Simulation summary

Task: estimate the DD-RSH-CAM result for a substitutional Ba impurity at the Mo site in 3R-molybdenum(IV) sulfide.
Answer: minimum Ba–S interatomic distance in charge state 0 2.70 Å, Ba off-site displacement, q = 0 1.17 Å, minimum Ba–S interatomic distance in charge state -1 2.71 Å, Ba off-site displacement, q = -1 1.04 Å, minimum Ba–S interatomic distance in charge state -2 2.72 Å and Ba off-site displacement, q = -2 0.88 Å